r²SCAN with HSE06 band edges predicts that arsenic incorporated on the silicon sublattice (As_Si) in carborundum (SiC) (#186) (Wyckoff position 2b at (1/3, 2/3, 0.31), growth conditions that minimize the defect formation energy) (remark: further charges may be stable) has a formation energy (charge +1, Fermi level at VBM) of 0.11 eV and a formation energy (charge 0, Fermi level at VBM) of 2.91 eV.
r²SCAN with HSE06 band edges predicts that a cadmium interstitial (Cdᵢ) in Cd₃BeS₄ (#121) (growth conditions giving the lowest defect formation energy) has a formation energy (charge +2, Fermi level at VBM) of -0.98 eV.
r²SCAN with HSE06 band edges gives lithium in an interstitial position (Liᵢ) in cubic boron monoarsenide (#216) (growth conditions giving the lowest defect formation energy) a formation energy (charge +1, Fermi level at VBM) of 1.43 eV and a formation energy (charge 0, Fermi level at VBM) of 3.21 eV.
r²SCAN with HSE06 band edges predicts that a lithium monovacancy (V_Li) in LiCa₂C₃H (#127) (growth conditions giving the lowest defect formation energy) has a formation energy (charge 0, Fermi level at VBM) of 1.08 eV and a formation energy (charge -1, Fermi level at VBM) of 1.09 eV.
r²SCAN with HSE06 band edges gives N on O's site in ZrGeO4 (I41/a) (in the growth that favours it most) a formation energy (charge +1, Fermi level at VBM) of 1.68 eV, a formation energy (charge 0, Fermi level at VBM) of 3.00 eV and a formation energy (charge -1, Fermi level at VBM) of 5.34 eV.
r²SCAN+rVV10 with HSE06 band edges gives carbon incorporated on the oxygen sublattice (C_O) in Ba₄O₃ (#215) (growth conditions giving the lowest defect formation energy) a formation energy (charge 0, Fermi level at VBM) of 2.45 eV, a formation energy (charge -1, Fermi level at VBM) of 2.49 eV and a formation energy (charge -2, Fermi level at VBM) of 2.73 eV.
r²SCAN with HSE06 band edges gives magnesium incorporated on the sodium sublattice (Mg_Na) in Na₃AgO₂ (#72) (Wyckoff site 4a, (x, y, z) = (0, 0, 0.25), atomic chemical potentials minimizing the defect formation energy) a formation energy (charge +1, Fermi level at VBM) of 0.52 eV and a formation energy (charge 0, Fermi level at VBM) of 2.59 eV.
r²SCAN+rVV10 with HSE06 band edges predicts that C vacancy in C10H8Dy2N4O14S (C2/c) (site 8f at 0.08 0.48 0.09, in equilibrium with the phases into which the crystal would decompose) has a formation energy (charge +1, Fermi level at VBM) of 1.17 eV, a formation energy (charge 0, Fermi level at VBM) of 1.66 eV, a formation energy (charge -1, Fermi level at VBM) of 4.95 eV and a formation energy (charge -2, Fermi level at VBM) of 9.71 eV.
r²SCAN+rVV10 with HSE06 band edges gives N vacancy in C9H10N4S2 (P-1) (site 2i at 0.39 0.29 0.87, in equilibrium with the phases into which the crystal would decompose) a formation energy (charge +1, Fermi level at VBM) of 2.82 eV, a formation energy (charge 0, Fermi level at VBM) of 3.67 eV, a formation energy (charge -1, Fermi level at VBM) of 4.99 eV and a formation energy (charge -2, Fermi level at VBM) of 9.68 eV.
r²SCAN with HSE06 band edges predicts that lanthanum incorporated on the yttrium sublattice (La_Y) in yttrium cyanamide (Y₂(CN₂)₃) (#167) (assuming phase equilibrium with the bulk decomposition products) has a formation energy (charge 0, Fermi level at VBM) of 0.40 eV, a formation energy (charge -1, Fermi level at VBM) of 5.31 eV and a formation energy (charge -2, Fermi level at VBM) of 9.65 eV.
r²SCAN+rVV10 with HSE06 band edges gives a copper interstitial (Cuᵢ) in BiCuO₂ (#11) (growth conditions giving the lowest defect formation energy) a formation energy (charge +1, Fermi level at VBM) of 0.58 eV and a formation energy (charge -1, Fermi level at VBM) of 3.32 eV.
r²SCAN+rVV10 with HSE06 band edges predicts that fluorine incorporated on the sulfur sublattice (F_S) in Cu₂HgSiTe₃S (#8) (growth conditions giving the lowest defect formation energy) (remark: further charges may be stable) has a formation energy (charge +1, Fermi level at VBM) of 1.08 eV and a formation energy (charge -1, Fermi level at VBM) of 2.51 eV.
r²SCAN+rVV10 with HSE06 band edges gives hydrogen incorporated on the selenium sublattice (H_Se) in 2H-tungsten(IV) selenide (growth conditions giving the lowest defect formation energy) a formation energy (charge +1, Fermi level at VBM) of 2.12 eV, a formation energy (charge 0, Fermi level at VBM) of 2.56 eV and a formation energy (charge -1, Fermi level at VBM) of 3.57 eV.
r²SCAN+rVV10 with HSE06 band edges predicts that a bismuth monovacancy (V_Bi) in SrMg₂Bi₂ (#164) (growth conditions giving the lowest defect formation energy) has a formation energy (charge +3, Fermi level at VBM) of 2.02 eV, a formation energy (charge +2, Fermi level at VBM) of 1.29 eV, a formation energy (charge +1, Fermi level at VBM) of 1.19 eV, a formation energy (charge 0, Fermi level at VBM) of 2.13 eV and a formation energy (charge -1, Fermi level at VBM) of 3.52 eV.
r²SCAN with HSE06 band edges predicts that an oxygen interstitial (Oᵢ) in Ba₄Nb₂TeO₁₂ (#160) (growth conditions giving the lowest defect formation energy) (remark: further charges may be stable) has a formation energy (charge +4, Fermi level at VBM) of -0.40 eV, a formation energy (charge +3, Fermi level at VBM) of -0.11 eV, a formation energy (charge +2, Fermi level at VBM) of 0.55 eV, a formation energy (charge +1, Fermi level at VBM) of 1.28 eV, a formation energy (charge 0, Fermi level at VBM) of 2.50 eV and a formation energy (charge -1, Fermi level at VBM) of 5.05 eV.
r²SCAN with HSE06 band edges gives antisite nitrogen on the aluminum sublattice (N_Al) in Ga₃AlN₄ (#8) (growth conditions giving the lowest defect formation energy) a formation energy (charge +2, Fermi level at VBM) of 6.62 eV, a formation energy (charge +1, Fermi level at VBM) of 7.15 eV, a formation energy (charge 0, Fermi level at VBM) of 9.15 eV, a formation energy (charge -1, Fermi level at VBM) of 11.39 eV and a formation energy (charge -2, Fermi level at VBM) of 14.95 eV.
r²SCAN with HSE06 band edges gives hydrogen in an interstitial position (Hᵢ) in Ga₂Si₂O₇ (#14) (growth conditions giving the lowest defect formation energy) a formation energy (charge +1, Fermi level at VBM) of -2.38 eV and a formation energy (charge -1, Fermi level at VBM) of 7.06 eV.
r²SCAN with HSE06 band edges predicts that Li on Cd's site in HgCdO2 (R-3m) (in equilibrium with the phases into which the crystal would decompose) has a formation energy (charge +1, Fermi level at VBM) of 2.76 eV, a formation energy (charge 0, Fermi level at VBM) of 2.36 eV and a formation energy (charge -1, Fermi level at VBM) of 2.59 eV.
r²SCAN with HSE06 band edges predicts that N on S's site in NaLuS2 (R-3m) (in the growth that favours it most) has a formation energy (charge +2, Fermi level at VBM) of 1.19 eV, a formation energy (charge 0, Fermi level at VBM) of 2.30 eV and a formation energy (charge -1, Fermi level at VBM) of 3.07 eV.
r²SCAN with HSE06 band edges predicts that antisite calcium on the sodium sublattice (Ca_Na) in double perovskite NaCa₂IO₆ (assuming phase equilibrium with the bulk decomposition products) has a formation energy (charge +1, Fermi level at VBM) of -2.17 eV.
r²SCAN with HSE06 band edges gives Ge vacancy in Ru2Ge3 (Pbcn) (site 8d at 0.17 0.07 0.59, in the growth that favours it most) (remark: further charges may be stable) a formation energy (charge -4, Fermi level at VBM) of 2.71 eV.
r²SCAN with HSE06 band edges gives a barium monovacancy (V_Ba) in Ba₂MgMoO₆ (#225) (growth conditions giving the lowest defect formation energy) (remark: further charges may be stable) a formation energy (charge +2, Fermi level at VBM) of 2.34 eV, a formation energy (charge +1, Fermi level at VBM) of 3.38 eV, a formation energy (charge 0, Fermi level at VBM) of 4.71 eV, a formation energy (charge -1, Fermi level at VBM) of 5.20 eV and a formation energy (charge -2, Fermi level at VBM) of 6.21 eV.
r²SCAN with HSE06 band edges predicts that a copper interstitial (Cuᵢ) in BiCu₃S₃ (#19) (growth conditions giving the lowest defect formation energy) has a formation energy (charge +1, Fermi level at VBM) of -0.08 eV, a formation energy (charge 0, Fermi level at VBM) of 1.14 eV and a formation energy (charge -1, Fermi level at VBM) of 2.55 eV.
r²SCAN+rVV10 with HSE06 band edges predicts that fluorine incorporated on the tellurium sublattice (F_Te) in BiSbTe₃ (#10) (crystallographic site 1e at (0.5, 0.5, 0), synthesis conditions most favoring the defect) has a formation energy (charge +1, Fermi level at VBM) of 0.93 eV and a formation energy (charge -1, Fermi level at VBM) of 1.81 eV.